{"compound": "a-InGaZnO₄ at a low density of 5.24 g/cm³", "system": "O atom (neighbours Ga at 1.82 Å (which has 4 O), Zn at 2.09 Å (5 O), In at 2.15 Å (4 O); 3.84 Å from the defect) at interstitial H (charge -1; as H on metal; nearest metals In at 1.9 Å, In at 2.1 Å, Ga at 3.1 Å, Zn at 3.3 Å and Zn at 3.5 Å)", "method": "LAK on r2SCAN geometries", "remark": "such values missed their lab check; a learned potential made the glass; usually not the lowest form at this charge", "nuclear quadrupole coupling constant C_Q of ¹⁷O [MHz]": 3.69, "asymmetry parameter of the nuclear quadrupole interaction": 0.75}
{"compound": "indium nitride InN", "system": "La replacing In (La(In)), μ_i = μ_i(pure element) for every species", "method": "rev-vdW-DF2 with HSE06 band edges", "remark": "an unsure finite-size correction; not checked against measurements", "energy of defect formation with the Fermi level at the gap centre [eV]": -2.22, "equilibrium charge state for a mid-gap Fermi level [e]": 0.00}